Simulation summary

compound & case & functional & remark & result \\
\hline
one neon atom on suspended monolayer 1H-MoSe2 with a single top-side selenium vacancy & at the transition state for passing through & r2SCAN+rVV10 & bonds of the sheet break open; new bonds form within the sheet & computed band gap at Γ for a periodic sheet of 80 atoms 0.54 eV \\
one Kr atom on free-standing monolayer h-BN with a 16-atom hole (four rings, fused as in pyrene) whose 10 rim atoms each carry one H & the relaxed defect's two sides differ, and one is called the upper, in its physisorption well on the way in from above & HSE06-D3(BJ) on r2SCAN+rVV10 geometries & - & computed band gap at Γ for a periodic sheet of 122 atoms 5.78 eV \\